At the HSE06 level, a (101)-oriented slab of TaCu$_{5}$ (~10 Å thick ({301} of the parent tetragonal lattice), outermost Cu replaced by Ag) shows a D(E) averaged from about 0.2 eV below to about 0.2 eV above E$_{F}$ of 0.400 states/eV per atom.
At the PBEsol level, Mo substituting for Ge in stannite Cu2CdGeSe4 [I-42m] (1 in 5) shows a cell spin magnetic moment of 1.926 μB and a maximum site-projected spin moment of 1.196 μB.
At the SevenNet-l3i5 (machine-learned potential) level, VCr$_{3}$Pt$_{12}$ [Im-3m] shows a V/N of 15.1 Å^3/atom.
At the SCAN+rVV10 level, a (110) slab of barium chromate(VI) (BaCrO$_{4}$) [I4$_{1}$/amd] (11.1 Å thick film) (remark: doubtful: it includes the strain energy of another functional's geometry) shows a surface formation energy of 0.47 J m⁻².
According to PBEsol, PtBi2Se [R-3m] has a Debye temperature Θ$_{D}$ from the average sound velocity of 159.1 K.
According to r2SCAN, rhombohedral nickel subselenide(10-10) (10.3 Å thick film) has a surface formation energy of 0.96 J m⁻².
At the PBEsol level, the neutral Si vacancy (site 3 of 3) in SiSn [P2/m] (24-atom simulation cell) shows a D(E) averaged from about 0.4 eV below to about 0.4 eV above E$_{F}$ of 0.267 states/eV per atom.
At the HSE06 level, Au$_{5}$Cu$_{2}$(001) [C2/c] (10.9 Å thick film) (remark: doubtful: the cells may differ in a second way, such as a distortion that only some of them made, so their differences needn't come from the stated change) shows a D(E) averaged from about 0.2 eV below to about 0.2 eV above E$_{F}$ of 0.208 states/eV per atom.
At the r2SCAN level, Co$_{7}$Ni$_{2}$(10-11) [P-31m] (9.4 Å thick film) shows an avg. NN distance r$_{NN}$ of 2.406 angstrom, a height difference between the highest and lowest nuclei in the film of 8.241 angstrom and a minimum interatomic distance of 2.363 angstrom.
According to PBEsol, In$_{8}$Se(100) [I4/mmm] (11.3 Å thick film) has a WF of 3.91 eV.
According to vdW-DF-cx, CsRbTe$_{3}$ [Cmc2$_{1}$] has an average electron effective mass of 0.63 m_e.
According to mTASK, the neutral Mg vacancy in MgZnO$_{2}$ [P6$_{3}$mc] (32-atom simulation cell) has a cell spin magnetic moment of 1.968 μB and a maximum site-projected spin moment of 0.508 μB.
At the HSEsol level, orthorhombic perovskite bismuth indate(010) [Pna2$_{1}$] (5.6 Å thick film) shows an ionization potential of 6.06 eV.
According to AM05, As incorporated on the Se sublattice in KCuSe [P6$_{3}$/mmc] (1 in every 8 substituted) (remark: doubtful: it includes the strain energy of another functional's geometry) has a substitution energy of 1.28 eV.
According to rev-vdW-DF2, In incorporated on the Zn sublattice in BaZn$_{2}$Bi$_{2}$ [P-3m1] (1 in every 12 substituted) has a D(E) averaged from about 0.4 eV below to about 0.4 eV above E$_{F}$ of 0.190 states/eV per atom.
According to r2SCAN, Cd$_{2}$HgS$_{3}$(11-20) [P3m1] (4.1 Å thick film) has an ionization potential of 6.03 eV.
At the HSE12s level, Cu$_{4}$Cd$_{2}$Si$_{2}$Te$_{5}$S$_{3}$ [P1] shows a calculated energy band gap of 1.26 eV.
According to HSE06, Co substituting for Ni (site 1 of 2) in HfMoNi6 [P-6m2] (1 in 18) has a D(E) averaged from about 0.4 eV below to about 0.4 eV above E$_{F}$ of 0.398 states/eV per atom.
According to PET-OMAD-S (machine-learned potential), Ge incorporated on the Si sublattice in HfTa$_{2}$WSi$_{2}$ [Fmm2] (1 in every 12 substituted) has a substitution energy of 0.70 eV.
According to HISS, CdHg$_{2}$Te$_{3}$(010) [Cc] (20.7 Å thick film) has a calculated energy band gap of 1.18 eV.
According to r2SCAN, Ga substituting for Au in WPt6Au [P4/mmm] (1 in 4) has an a-axis length of 3.963 angstrom, a lattice parameter c of 7.874 angstrom, a ⟨d⟩ from the doped site to its 12 NNs of 2.796 angstrom and a relative variation of the volume per atom of -0.526 %.
According to LDA, HfZr$_{3}$Ni$_{6}$ [Cm] (remark: doubtful: it includes the strain energy of another functional's geometry) has a mixing energy relative to Zr$_{2}$Ni$_{3}$ and Hf$_{2}$Ni$_{3}$ in the Cmce structure of 0.470 meV atom⁻¹.
At the HSE06+D3(BJ) level, a freestanding sheet of Te$_{2}$Se [P6$_{3}$mc] (4L) (remark: doubtful) shows an ionization potential of 5.93 eV.
According to r2SCAN, N substituting for C (site 2 of 2) in Si8C7Ge [F-43m] (1 in 28) (remark: doubtful) has a substitution energy of -0.22 eV.
At the PBEsol level, the (001) surface of NiV2S4 [C2/m] (10.4 Å film) shows a D(E) averaged from about 0.2 eV below to about 0.2 eV above E$_{F}$ of 0.832 states/eV per atom.
According to PBEsol, Tl2ZnSnSe4 [I-42m] has a VRH shear modulus G of 15.30 GPa, an E$_{VRH}$ of 39.46 GPa, an elastic tensor component C$_{11}$ of 47.93 GPa, an elastic tensor component C$_{12}$ of 19.48 GPa and an elastic tensor component C$_{13}$ of 18.19 GPa.
At the r2SCAN level, Ni$_{3}$Ag$_{5}$ [Cmmm] shows a total magnetic moment per atom of 0.14 Bohr magnetons per atom.
According to LDA, a neutral Li-on-Os antisite defect in LiOsCl$_{6}$ [C2/m] (32-atom simulation cell) has a calculated electronic gap between occupied and empty levels of 0.000 eV.
At the r²SCAN+rVV10 level, the neutral Cu vacancy in Mn$_{2}$CuGe [P4/mmm] (32-atom simulation cell) shows a D(E) averaged from about 0.4 eV below to about 0.4 eV above E$_{F}$ of 0.618 states/eV per atom, a spin polarisation near the Fermi level of -34.92 %, a cell spin magnetic moment of 50.88 μB and a maximum site-projected spin moment of 3.329 μB.
According to r²SCAN+D3(BJ)+SOC, the (110) surface of ScHfN2 [P4/mmm] (11.2 Å film) has a D(E) averaged from about 0.2 eV below to about 0.2 eV above E$_{F}$ of 0.266 states/eV per atom.
According to HLE16, LiBa2CuP2 [P-6m2] has an average ε$_{∞}$ of 7.792 and a n$_{avg}$ (long-wavelength limit, mean over directions) of 2.791.
At the r2SCAN level, the neutral Ir vacancy in LaIrAuAl$_{5}$ [Imm2] (32-atom simulation cell) shows a D(E) averaged from about 0.4 eV below to about 0.4 eV above E$_{F}$ of 0.317 states/eV per atom.